Within r2SCAN, the (Y_Hf–Y_Zr) defect complex in HZO in Pc (ordered alloy) (remark: the host may rearrange around Y_Hf–Y_Zr(+2); the host may rearrange around Y_Hf–Y_Zr(+1)) is found to have a (2+/+) defect level above the top of the valence band of -0.10 eV.
The (S_C–H_i) defect complex in 4H-silicon carbide in P63mc was studied in r2SCAN (remark: S_C–H_i(+3) is lower with its parts further apart), where its (3+/+) defect level above the top of the valence band equals 0.13 eV.
The (Ta_Sn–V_Sn) defect complex in rutile tin dioxide was studied in PBE0 (remark: Ta_Sn–v_Sn(+1) can rearrange into a lower defect; the host may rearrange around Ta_Sn–v_Sn(+1); the host may rearrange around Ta_Sn–v_Sn(0); Ta_Sn–v_Sn can rearrange into a lower defect), where its (+/0) defect level above the top of the valence band equals 1.74 eV.
A Cl_S center in Cu2AgPS4 in I-42m was studied in HSE06 (remark: further charges may be stable), where its (+/−) defect level above the top of the valence band equals 1.15 eV and its (+/−) defect level below the bottom of the conduction band equals 1.38 eV.
A V_Si center in BaSiN2 in Cmce was studied in r2SCAN with HSE06 band edges, where its (4+/3+) defect level above the top of the valence band equals 0.55 eV, its (4+/3+) defect level below the bottom of the conduction band equals 3.58 eV, its (+/0) defect level above the top of the valence band equals 1.65 eV, its (+/0) defect level below the bottom of the conduction band equals 2.47 eV, its (0/3−) defect level above the top of the valence band equals 1.73 eV and its (0/3−) defect level below the bottom of the conduction band equals 2.40 eV.
The (C_O–Sc_Zr) defect complex in monoclinic zirconia in P21/c was studied in HSE06 (remark: C_O–Sc_Zr(+3) has rearranged away from the named sites), where its (5+/3+) defect level above the top of the valence band equals 2.51 eV, its (5+/3+) defect level below the bottom of the conduction band equals 2.70 eV, its (3+/+) defect level above the top of the valence band equals 3.19 eV and its (3+/+) defect level below the bottom of the conduction band equals 2.02 eV.
Within HSE06, a Te_Hg center in mercury telluride in P3221 is found to have a (0/2−) defect level above the top of the valence band of 0.73 eV and a (0/2−) defect level below the bottom of the conduction band of 0.22 eV.
N on S's site in kermesite (Sb2OS2) in P-1 (site 2i at 0.49 0.31 0.2) was studied in HSE06 (remark: further charges may be stable), where its (0/−) defect level above the top of the valence band equals 0.15 eV and its (0/−) defect level below the bottom of the conduction band equals 1.81 eV.
An Y_Ca center in rocksalt calcium sulfide in Fm-3m was studied in r2SCAN with HSE06 band edges, where its (+/0) defect level above the top of the valence band equals 3.37 eV and its (+/0) defect level below the bottom of the conduction band equals 0.05 eV.
Within HSE06, a Dy_i center in Dy2OS2 in P21/c (remark: further charges may be stable; 4f levels left out) is found to have a (3+/2+) defect level above the top of the valence band of 2.16 eV, a (3+/2+) defect level below the bottom of the conduction band of 1.38 eV, a (2+/0) defect level above the top of the valence band of 2.48 eV and a (2+/0) defect level below the bottom of the conduction band of 1.07 eV.
Within DD-RSH-CAM, a F_Te center in 2H-molybdenum ditelluride in P63/mmc is found to have a (+/0) defect level above the top of the valence band of 0.41 eV and a (+/0) defect level below the bottom of the conduction band of 0.74 eV.
Within HSE06, Si on In's site next to interstitial O in bixbyite In2O3 in Ia-3 is found to have a (3+/2+) defect level above the top of the valence band of 0.33 eV, a (3+/2+) defect level below the bottom of the conduction band of 2.27 eV, a (2+/+) defect level above the top of the valence band of 0.65 eV, a (2+/+) defect level below the bottom of the conduction band of 1.95 eV, a (+/−) defect level above the top of the valence band of 2.23 eV and a (+/−) defect level below the bottom of the conduction band of 0.37 eV.